Computed values

formula  symmetry  method  D<sub>calc</sub> [g/cm3]  formation energy ΔE<sub>cp</sub> relative to the most competing phases [meV/atom]  E<sub>coh</sub> [eV atom⁻¹]
Mn<sub>3</sub>O<sub>6</sub>Pa  P1  DFT (r2SCAN)  6.70  90  5.89